According to rev-vdW-DF2, Cu_Zr defect in a free-standing 1T-ZrS2 monolayer (remark: not checked against measurements) has a formation energy when neutral (from fcc Cu and hcp Zr) of 6.34 eV.
According to HSE06 hybrid DFT, Re on Hf's site beside a vacancy of S in free-standing monolayer 1T-HfS2 (remark: a hybrid suits the metal reservoir poorly; not checked against measurements) has a formation energy when neutral (from hcp Re, hcp Hf and α-S) of 7.60 eV.
According to r2SCAN+rVV10, 4% biaxially tensile-strained free-standing ML 2H-MoS2 containing one Cl_S defect (remark: depends on the cell's size; a carrier spreads over the cell; a lower bound, as the guest's own compounds aren't counted; not checked against measurements) has a formation energy at q = 0 under molybdenum-rich conditions with Cl2 gas as the chlorine source of -0.68 eV and a formation energy at q = 0 under sulfur-rich conditions with Cl2 gas as the chlorine source of 0.63 eV.
According to rev-vdW-DF2, free-standing 2H-WS2 monolayer with Si at the S site (remark: a lower bound, as the guest's own compounds aren't counted; not checked against measurements) has a ΔEf, neutral charge state, W-rich, Si supplied by diamond-cubic Si of 2.74 eV and a ΔEf, neutral charge state, S-rich, Si supplied by diamond-cubic Si of 3.98 eV.
At the rev-vdW-DF2 level, Re on Mo's site beside an adatom of H in free-standing monolayer 2H-MoTe2 (remark: the same atoms are lower as another defect; a lower bound, as the guest's own compounds aren't counted; not checked against measurements) shows a Mo-rich formation energy of the neutral defect, with Re and H chemical potentials set by hcp Re and gaseous H2 of 2.94 eV and a Te-rich formation energy of the neutral defect, with Re and H chemical potentials set by hcp Re and gaseous H2 of 2.41 eV.
According to HSE06 hybrid DFT, Rh on W's site in free-standing monolayer 2H-WSe2 (remark: a hybrid suits the metal reservoir poorly; a lower bound, as the guest's own compounds aren't counted; not checked against measurements) has a formation energy in charge state 0, W-rich conditions, with Rh in equilibrium with fcc Rh of 2.69 eV and a formation energy in charge state 0, Se-rich conditions, with Rh in equilibrium with fcc Rh of 0.74 eV.
At the rev-vdW-DF2 level, Janus 2H WSSe monolayer (no substrate) with substitutional O_S (remark: not checked against measurements) shows a charge-neutral formation energy with respect to O2 gas and α-sulfur of -1.27 eV.
At the r2SCAN+rVV10 level, Zn_Ga in free-standing monolayer GaTe (remark: a lower bound, as the guest's own compounds aren't counted; not checked against measurements) shows a neutral-state formation energy at Ga-rich chemical potentials, with hexagonal close-packed zinc as the Zn source of 0.77 eV and a neutral-state formation energy at Te-rich chemical potentials, with hexagonal close-packed zinc as the Zn source of 0.06 eV.
At the rev-vdW-DF2 level, C substituting for N in free-standing single-layer h-BN (remark: a lower bound, as the guest's own compounds aren't counted; not checked against measurements) shows a neutral-defect formation energy (boron-rich, C from graphite) of 1.82 eV and a neutral-defect formation energy (nitrogen-rich, C from graphite) of 4.37 eV.
According to HSE06 hybrid DFT, O_S in free-standing puckered monolayer SnS (remark: depends on the cell's size; a lower bound, as the guest's own compounds aren't counted; not checked against measurements) has a formation energy at q = 0 under tin-rich conditions with O2 gas as the oxygen source of -2.03 eV and a formation energy at q = 0 under sulfur-rich conditions with O2 gas as the oxygen source of -1.21 eV.
According to rev-vdW-DF2, C on Se's site in free-standing monolayer 1T-SnSe2 (remark: depends on the cell's size; the same atoms are lower as another defect; not checked against measurements) has a formation energy when neutral (from graphite and solid Se) of 3.88 eV.
According to HSE06 hybrid DFT, Cl on As's site in free-standing monolayer arsenene (buckled honeycomb) (remark: depends on the cell's size; the same atoms are lower as another defect; not checked against measurements) has a zero-charge defect formation energy, reservoirs Cl2 gas and elemental solid As of 0.71 eV and a formation energy when neutral (with As from the monolayer itself and the rest from the elements) of 0.68 eV.